DFT results

| compound | space group | system | theory | remark | result |
|---|---|---|---|---|---|
| C guest atoms at the symmetric (11-21)[1-100] tilt boundary of hcp Ru | - | interstitial, 1.19 solute atoms/nm² | r2SCAN + Landauer transport | this method missed its lab check on pure metals' clean boundaries | specific resistance added to the clean boundary's 0.075 fΩ m²; specific resistance 0.471 fΩ m²; mean electron reflection probability 42.5 %; Landauer conductance per area 0.9014 ×10¹⁵ S/m² |
| palladium (Pd) | Fm-3m, cubic | O in an interstitial position, energetically favored site, oxygen surrounded by 4 Pd, supplied by H2O decomposition giving off H2 | r2SCAN meta-GGA | this method missed its lab check on heats of solution; run without spin, though r2SCAN would give the crystal moments | solution energy (without zero-point energy) 3.02 eV; solution energy (with zero-point energy) 2.81 eV |
| lanthanum oxide (La2O3) | P-3m1, trigonal | A-type structure, in tension along [10-10], other stresses relaxed | DFT (PBEsol) | - | true tensile stress (at 25.6% tensile strain) 11.8 GPa; true tensile stress (at 26.2% tensile strain) 11.2 GPa; true tensile stress (at 27.5% tensile strain) 9.66 GPa |
| gas-phase formation of SiCl2(CH3)2 and CH4 from SiCl(CH3)3 and HCl by protonolysis | - | - | ωB97M-V//ωB97X-D3(BJ) | - | reaction enthalpy at 298 K -99.7 kJ/mol; Gibbs energy of reaction at 100 °C and 1 bar -98.5 kJ/mol; Gibbs energy of reaction at 200 °C and 1 bar -97.9 kJ/mol; Gibbs energy of reaction at 300 °C and 1 bar -97.1 kJ/mol; Gibbs energy of reaction at 400 °C and 1 bar -96.2 kJ/mol |
| HfO2(-111) (monoclinic, hydroxylated, 2.3 terminal OH nm⁻² + 2.3 bridging OH nm⁻²) | - | C atom (in C5MoO5; bonded to O and Mo; C-O 1.14 Å, C-Mo 2.08 Å; one of 4 alike) of the adsorbed product of the step Mo(CO)6 → Mo(CO)5* + CO, coverage = 0.76/nm2 | HSE06 ΔSCF on r2SCAN+rVV10 geometries | not checked against measurements; the product may have lower forms | core-level C 1s binding-energy shift (relative to C bonded to O and Mo in gaseous hexacarbonylmolybdenum) -1.15 eV |
| a free-standing (100) film of 8 cation layers cut from tetragonal (P42/nmc) ZrO2 | - | indexed on a 3.6 × 3.6 × 5.2 Å cell, with 3 HCl taken up on each face per 37 Å² cell | LDA on r2SCAN+rVV10 geometries | not checked against measurements | surface energy (mean of both faces, relative to the crystal and free HCl at 0 K) -0.67 J/m2; energy relative to the bulk monoclinic (P21/c) phase and free HCl at 0 K -140.3 meV per cation; energy of the crystal that it was cut from relative to the bulk monoclinic (P21/c) phase 54.7 meV per cation |
| freestanding Hf0.5Zr0.5O2 membrane with (110) faces and 8 cation layers, derived from the tetragonal P42/nmc polymorph | - | pristine surface, alternating planes of hafnium and zirconium, indexed using lattice parameters 3.6, 3.6 and 5.2 Å | r2SCAN+rVV10 | not checked against measurements; it may have no barrier to the lower form; only metastable | mean bond length of O bound to 2 cations (at the surface) 2.03 Å; mean Bader charge of O bound to 2 cations (at the surface) -1.27 e; mean bond length of O bound to 3 cations (at the surface) 2.08 Å; mean Bader charge of O bound to 3 cations (at the surface) -1.32 e; mean bond length of O bound to 4 cations (at the surface) 2.25 Å; mean Bader charge of O bound to 4 cations (at the surface) -1.35 e |
| β-gallium oxide | C2/m, monoclinic | Er on the Ga site, octahedral Ga site, neutral charge state, defect concentration 1 × 10²⁰ cm⁻³ | r2SCAN + T-matrix and Boltzmann transport | this method missed its lab check; the longest shear waves are probably too slow | mean phonon-defect scattering rate (1 THz) 0.62 ns⁻¹ |
| (001)-stacked superlattice of SrO and BaO, both in the sodium chloride structure | - | sublayers of 1 and 1 cation planes, respectively, stress-free P4mm structure | DFT (PBEsol) | not checked against measurements | lowest zone-center optical phonon (8-atom cell, no LO-TO splitting) 82 cm-1; highest zone-center optical phonon (8-atom cell, no LO-TO splitting) 267 cm-1 |
| Sb-doped wurtzite GaN with Sb on 33.3% of cation sites | - | zero stress, one Ga32Sb16N48 special quasirandom structure (SQS) | DFT (PBEsol) | the same calculation in r2SCAN+rVV10 missed its lab check | optical permittivity perpendicular to c 9.65; optical permittivity along c 11.19 |
| the gas-phase dissociation ScI2 → ScI + I | - | - | CCSD(T)//ωB97X-D3(BJ) | not checked against measurements; a ground state's spin is unsure | bond dissociation energy at 0 K 3.64 eV |
| elementary step SiH3OCH(CH3)2* + * → SiH2OCH(CH3)2* + H* on C54-TiSi2(111) with Si termination | - | - | harmonic transition-state theory on r2SCAN+rVV10//rev-vdW-DF2 | the same calculation in rev-vdW-DF2 missed its lab check on barriers | log10 of the forward rate constant in s⁻¹ (200 °C) 11.5; log10 of the forward rate constant in s⁻¹ (300 °C) 11.6; log10 of the forward rate constant in s⁻¹ (400 °C) 11.7; log10 of the backward rate constant in s⁻¹ (300 °C, per site at unit coverages) 7.4; log10 of the reaction probability per collision from the gas (300 °C) -0.2 |
| transition state for diffusion of Cl into the Al-terminated θ-CuAl2(001) surface | - | 1.4 chlorine atoms nm⁻², on the path linking the energetically preferred shallow (≤ 2.15 Å) and deeper (2.15–4.3 Å) subsurface positions | rev-vdW-DF2 | - | largest displacement of a host atom 1.03 Å; strain energy of the host lattice 1.97 eV |
| a-Al2O3 functionalized with OH at 7.2 groups/nm² | - | C atom (bonded to 2 H, C and N; one of 2 alike) of intact adsorbed trimethyl(pyrrolidino)silane, coverage = 0.90/nm2 | r2SCAN ΔSCF on r2SCAN+rVV10 geometries | not checked against measurements; one small patch, and a learned potential made the glass; the surface is metastable, as it has a lower form; a bond of the surface opens | core-level C 1s binding-energy shift (relative to C bonded to 2 H, N and C in gaseous SiMe3(NC4H8)) 0.08 eV; initial-state part of the C 1s shift (relative to C bonded to 2 H, N and C in gaseous SiMe3(NC4H8)) 1.06 eV; final-state (screening) part of the C 1s shift (relative to C bonded to 2 H, N and C in gaseous SiMe3(NC4H8)) -0.98 eV |
| amorphous InGaZnO4 quenched at 270 K/ps | - | O atom (bonded to 1 Ga and 3 Zn; 3.25 Å from the defect) at an O vacancy holding one H (charge +1; as H on metal; the missing O was bonded to 2 In and 2 Zn; nearest metals In at 1.9 Å, In at 2.4 Å, Zn at 2.8 Å, Zn at 2.8 Å and Zn at 3.0 Å) | LAK on r2SCAN geometries | such values missed their lab check; a learned potential made the glass | quadrupole coupling C_Q of ¹⁷O 2.89 MHz |
| a-GaZnO (Ga:Zn = 1:1) | - | O vacancy (charge +1) | r2SCAN meta-GGA | not checked against measurements; a learned potential made the glass; such forms are almost never the stable ones; some sites may ionize in a larger cell; some sites aren't minima in HSE06 | standard deviation of the whole ESR pattern from In, Ga and H hyperfine splittings (mean over 36 sites) 66.0 mT; standard deviation of the whole ESR pattern from In, Ga and H hyperfine splittings (lowest of 36 sites) 2.7 mT; standard deviation of the whole ESR pattern from In, Ga and H hyperfine splittings (highest of 36 sites) 166.9 mT; scatter (1σ) of the standard deviation of the whole ESR pattern from In, Ga and H hyperfine splittings (over 36 sites) 43.2 mT |
| gas-phase reaction TiCp(OMe)3 + H2O → Ti(OH)(OMe)3 + CpH | - | - | transition-state theory on ωB97M-V//PBE0-D3(BJ) | not checked against measurements; the barrier from the reactants' complex may be much higher | log10 of the rate per molecule in s⁻¹ under 100 Pa of the co-reactant (200 °C) -7.2; log10 of the rate per molecule in s⁻¹ under 100 Pa of the co-reactant (300 °C) -5.6; log10 of the rate per molecule in s⁻¹ under 100 Pa of the co-reactant (400 °C) -4.4 |
| the gas-phase dissociative electron attachment e⁻ + Ti(MeCp)Cl3 → TiCl3 + MeCp⁻ | - | - | B2GP-PLYP-D3(BJ)//ωB97X-D3(BJ) | not checked against measurements | thermochemical threshold energy at 0 K 1.92 eV |
| wurtzite zinc oxide | P6_3mc, hexagonal | S on the O site next to H in an interstitial position, charge +1, atom: O with 1 H at 0.98 Å and 3 Zn at 2.03 to 2.07 Å, 1.0 Å from the defect | PBEsol ΔSCF on r2SCAN geometries | such values missed their lab check | core-level O 1s binding-energy shift (relative to the perfect crystal) 1.88 eV |
| amorphous SiO2 with 4.1 OH per 100 Å² of surface | - | reaction O-H* + SiH(NMe2)3 → O-SiH(NMe2)2* + HNMe2 (SiH(NMe2)3 = tris(dimethylamino)silane), A = 1.45 nm² per cell | r2SCAN+rVV10 | one patch of a glass that a learned potential made; the slab has a lower form | length of the new Si-O bond in the product 1.69 Å; length of the new H-O bond in the product 0.97 Å |
| a-In–Ga–Zn–O with cation ratio In:Ga:Zn = 3:1:2 | - | In atom (bonded to 5 O; to 6 O without the defect; 3.21 Å from the defect) at interstitial H (charge -1; as a hydroxyl; nearest metals In at 2.3 Å, In at 2.4 Å, In at 2.4 Å, In at 2.8 Å and In at 2.9 Å) | HSE06 on r2SCAN geometries | such values missed their lab check, which had only other elements; a learned potential made the glass; it may ionize in a larger cell; metals trap two of the electrons, and in HSE06 such forms are almost never as stable as charge +1; the sign means little, as η is near 1 | quadrupole coupling C_Q of ¹¹⁵In -169 MHz |
| the transition state of the gas-phase protolysis BBr3 + HCl → BBr2Cl + HBr | - | singlet path | ωB97X-D3(BJ) | - | B-Br distance (breaking bond) 2.16 Å; B-Br Mayer bond order (breaking bond) 0.83; H-Cl distance (breaking bond) 1.56 Å; H-Cl Mayer bond order (breaking bond) 0.45; B-Cl distance (forming bond) 1.97 Å; B-Cl Mayer bond order (forming bond) 0.86 |
| bare platinum(111) | - | tricarbonyl(2,3-dimethylbutadiene)ruthenium adsorbed, 1.07 nm² supercell, gas pressure 10 Pa | transition-state theory on optB88-vdW//r2SCAN+rVV10 | not checked against measurements; its electronic state is in doubt; the adsorbed molecule has a nearly broken bond | log10 of the equilibrium fractional coverage by the intact molecule, ignoring reactions (250 °C) 0.0 |
| the Σ3 (55-1)/(117)[1-10] asymmetric tilt grain boundary in diamond-cubic C | - | - | DFT (PBEsol) | not checked against measurements; may not be converged; the boundary was relaxed in a higher electronic state | work of separation 8.71 J/m² |